Computed values

Crystal & Space group & Theory & Result \\
\hline
monoclinic RhICl2 & C2/m & r²SCAN+rVV10 & per-atom electron population of the occupied Rh(4d) states 7.8; rhodium 4d band centre (filled states only, valence band top at zero) -2.58 eV; per-atom electron population of the occupied I(5p) states 4.9; iodine 5p band centre (filled states only, valence band top at zero) -2.56 eV; per-atom electron population of the occupied Cl(3p) states 5.3; chlorine 3p band centre (filled states only, valence band top at zero) -3.67 eV \\
orthorhombic YSc2Te & Cmcm & r²SCAN+rVV10 & per-atom electron population of the occupied Y(4d) states 2.3; yttrium 4d band centre (filled states only, Fermi level at zero) -1.40 eV; per-atom electron population of the occupied Sc(3d) states 1.9; scandium 3d band centre (filled states only, Fermi level at zero) -1.15 eV; per-atom electron population of the occupied Te(5s) states 1.6; tellurium 5s band centre (filled states only, Fermi level at zero) -12.79 eV \\
NiInHfTe3 & P21/m & r²SCAN+rVV10 & per-atom electron population of the occupied Te(5s) states 1.7; tellurium 5s band centre (filled states only, Fermi level at zero) -11.64 eV; per-atom electron population of the occupied Te(5p) states 4.4; tellurium 5p band centre (filled states only, Fermi level at zero) -3.29 eV \\
orthorhombic Li2MnSiO4 & Pnma & r²SCAN+U & per-atom electron population of the occupied Mn(3d) states 5.2; manganese 3d band centre (filled states only, valence band top at zero) -1.94 eV; per-atom electron population of the occupied Si(3p) states 0.9; silicon 3p band centre (filled states only, valence band top at zero) -4.76 eV; per-atom electron population of the occupied O(2p) states 5.3; oxygen 2p band centre (filled states only, valence band top at zero) -3.20 eV \\
SrMg2Zn2Si2 & R-3m & r2SCAN & per-atom electron population of the occupied Zn(3d) states 10; zinc 3d band centre (filled states only, Fermi level at zero) -8.32 eV; per-atom electron population of the occupied Si(3p) states 4.2; silicon 3p band centre (filled states only, Fermi level at zero) -3.51 eV \\
monoclinic BaAl2TiO6 & C2/c & r2SCAN & per-atom electron population of the occupied Ba(5p) states 5.9; barium 5p band centre (filled states only, valence band top at zero) -10.30 eV; per-atom electron population of the occupied Al(3p) states 0.7; aluminum 3p band centre (filled states only, valence band top at zero) -3.25 eV; per-atom electron population of the occupied Ti(3d) states 2.1; titanium 3d band centre (filled states only, valence band top at zero) -2.68 eV \\
orthorhombic HfNb3Ru4 & Pmmm & r2SCAN & per-atom electron population of the occupied Hf(5d) states 2.9; hafnium 5d band centre (filled states only, Fermi level at zero) -3.49 eV; per-atom electron population of the occupied Nb(4d) states 4.0; niobium 4d band centre (filled states only, Fermi level at zero) -3.36 eV; per-atom electron population of the occupied Ru(4d) states 7.3; ruthenium 4d band centre (filled states only, Fermi level at zero) -3.38 eV \\
rhombohedral Y2IrZn16 & R3m & r2SCAN & per-atom electron population of the occupied Y(4d) states 2.9; yttrium 4d band centre (filled states only, Fermi level at zero) -2.15 eV; per-atom electron population of the occupied Ir(5d) states 8.6; iridium 5d band centre (filled states only, Fermi level at zero) -2.49 eV; per-atom electron population of the occupied Zn(3d) states 10; zinc 3d band centre (filled states only, Fermi level at zero) -7.72 eV \\
tetragonal Hf2NiPdCu2In2 & P-4m2 & r2SCAN & per-atom electron population of the occupied Cu(3d) states 9.7; copper 3d band centre (filled states only, Fermi level at zero) -3.47 eV; per-atom electron population of the occupied In(5s) states 1.1; indium 5s band centre (filled states only, Fermi level at zero) -6.75 eV; per-atom electron population of the occupied In(5p) states 2.7; indium 5p band centre (filled states only, Fermi level at zero) -3.26 eV \\
NdPtAl & Pnma & r2SCAN & per-atom electron population of the occupied Nd(5d) states 2.2; neodymium 5d band centre (filled states only, Fermi level at zero) -2.71 eV; per-atom electron population of the occupied Pt(5d) states 9.0; platinum 5d band centre (filled states only, Fermi level at zero) -3.83 eV; per-atom electron population of the occupied Al(3p) states 2.1; aluminum 3p band centre (filled states only, Fermi level at zero) -2.93 eV \\
cubic La4GaSe3 & Pm-3m & r²SCAN+rVV10 & per-atom electron population of the occupied La(5d) states 2.1; lanthanum 5d band centre (filled states only, Fermi level at zero) -2.72 eV; per-atom electron population of the occupied La(4f) states 0.2; lanthanum 4f band centre (filled states only, Fermi level at zero) -2.32 eV; per-atom electron population of the occupied Ga(4s) states 1.2; gallium 4s band centre (filled states only, Fermi level at zero) -5.60 eV \\
tetragonal K2SiTe5 & I4/mcm & r²SCAN+rVV10 & per-atom electron population of the occupied K(3p) states 6.0; potassium 3p band centre (filled states only, valence band top at zero) -14.33 eV; per-atom electron population of the occupied Si(3p) states 2.5; per-atom electron population of the occupied Te(5s) states 1.8; tellurium 5s band centre (filled states only, valence band top at zero) -10.88 eV; per-atom electron population of the occupied Te(5p) states 4.4 \\
Sc2Rh5Sb & Pbam & r2SCAN & per-atom electron population of the occupied Sc(3d) states 1.8; scandium 3d band centre (filled states only, Fermi level at zero) -2.49 eV; per-atom electron population of the occupied Rh(4d) states 8.4; rhodium 4d band centre (filled states only, Fermi level at zero) -2.41 eV; per-atom electron population of the occupied Sb(5s) states 1.4; antimony 5s band centre (filled states only, Fermi level at zero) -10.78 eV \\
triclinic C16H17ClN2O3 & P-1 & r²SCAN+rVV10 & per-atom electron population of the occupied N(2p) states 3.6; nitrogen 2p band centre (filled states only, valence band top at zero) -5.83 eV; per-atom electron population of the occupied Cl(3p) states 5.0; chlorine 3p band centre (filled states only, valence band top at zero) -4.36 eV \\
monoclinic FeAuO3 & C2/m & r²SCAN+U & per-atom electron population of the occupied Fe(3d) states 5.7; iron 3d band centre (filled states only, valence band top at zero) -6.02 eV; per-atom electron population of the occupied Au(5d) states 8.8; gold 5d band centre (filled states only, valence band top at zero) -4.43 eV; per-atom electron population of the occupied O(2p) states 5.0; oxygen 2p band centre (filled states only, valence band top at zero) -3.52 eV \\
tetragonal LaAg3Al & I4mm & r2SCAN & per-atom electron population of the occupied La(5d) states 2.1; lanthanum 5d band centre (filled states only, Fermi level at zero) -2.12 eV; per-atom electron population of the occupied La(4f) states 0.1; lanthanum 4f band centre (filled states only, Fermi level at zero) -1.63 eV; per-atom electron population of the occupied Ag(4d) states 9.8; silver 4d band centre (filled states only, Fermi level at zero) -5.16 eV \\
1T-SnSe2 & P-3m1 & r²SCAN+rVV10 & per-atom electron population of the occupied Sn(5s) states 1.3; tin 5s band centre (filled states only, valence band top at zero) -7.39 eV; per-atom electron population of the occupied Sn(5p) states 2.1; per-atom electron population of the occupied Se(4p) states 4.4; selenium 4p band centre (filled states only, valence band top at zero) -1.97 eV \\
orthorhombic Ta2Nb10InSn3 & Pmmm & r2SCAN & per-atom electron population of the occupied Ta(5d) states 4.0; tantalum 5d band centre (filled states only, Fermi level at zero) -1.86 eV; per-atom electron population of the occupied Nb(4d) states 4.3; niobium 4d band centre (filled states only, Fermi level at zero) -1.76 eV; per-atom electron population of the occupied In(5s) states 1.0; indium 5s band centre (filled states only, Fermi level at zero) -6.45 eV \\
tetragonal Sc4Mg3Ga & P4/mmm & r2SCAN & per-atom electron population of the occupied Sc(3d) states 2.0; scandium 3d band centre (filled states only, Fermi level at zero) -1.07 eV; per-atom electron population of the occupied Ga(4s) states 1.3; gallium 4s band centre (filled states only, Fermi level at zero) -6.43 eV; per-atom electron population of the occupied Ga(4p) states 2.7; gallium 4p band centre (filled states only, Fermi level at zero) -2.24 eV \\
Mg2PtAg & P4/mmm & r2SCAN & per-atom electron population of the occupied Pt(5d) states 9.4; platinum 5d band centre (filled states only, Fermi level at zero) -3.46 eV; per-atom electron population of the occupied Ag(4d) states 9.9; silver 4d band centre (filled states only, Fermi level at zero) -5.36 eV \\
rhombohedral LaRuPd2Al4 & R-3m & r2SCAN & per-atom electron population of the occupied Pd(4d) states 9.3; palladium 4d band centre (filled states only, Fermi level at zero) -4.11 eV; per-atom electron population of the occupied Al(3p) states 2.1; aluminum 3p band centre (filled states only, Fermi level at zero) -3.47 eV \\
orthorhombic Mn6Co5Ga & Cmmm & r2SCAN & per-atom electron population of the occupied Mn(3d) states 5.7; manganese 3d band centre (filled states only, Fermi level at zero) -2.11 eV; per-atom electron population of the occupied Co(3d) states 7.8; cobalt 3d band centre (filled states only, Fermi level at zero) -1.82 eV; per-atom electron population of the occupied Ga(4s) states 1.3; gallium 4s band centre (filled states only, Fermi level at zero) -7.38 eV \\
LaMgNiGe2 & P4/nmm & r2SCAN & per-atom electron population of the occupied Ge(4s) states 1.5; germanium 4s band centre (filled states only, Fermi level at zero) -8.59 eV; per-atom electron population of the occupied Ge(4p) states 3.2; germanium 4p band centre (filled states only, Fermi level at zero) -2.68 eV \\
cubic AgAuBi & F-43m & r2SCAN & per-atom electron population of the occupied Bi(6p) states 3.5; bismuth 6p band centre (filled states only, Fermi level at zero) -3.21 eV \\